compound & symmetry & case & experiment & theory & remark & result \\
\hline
zinc orthosilicate & I$\bar{4}$2m & - & Zn2SiO4 (willemite, R-3): density 3.9 g/cm³ & DFT-r2SCAN & - & lattice constant a 4.736 Å; lattice constant c 7.700 Å; density 4.285 g/cm³; mean distance to the nearest neighbour 1.730 Å; shortest distance between two atoms 1.633 Å \\
Hf$_{5}$ScC$_{6}$ & C2/m & substitutional niobium on the hafnium site (site 1 of 3), 1/20 substitution & - & DFT-HSE06 & - & density of states within about 0.4 eV of the Fermi level 0.170 states/eV per atom \\
Zn$_{6}$AuPt$_{2}$ & C2/m & - & - & MACE-MPA-0 (machine-learned potential) & without LO-TO splitting & highest zone-center phonon frequency 171 cm-1 \\
CsTe$_{2}$O$_{6}$ & Fd$\bar{3}$m & neutral cesium vacancy defect, 36-atom simulation cell, with respect to the elemental phases & - & DFT-r2SCAN & - & formation energy 3.9 eV \\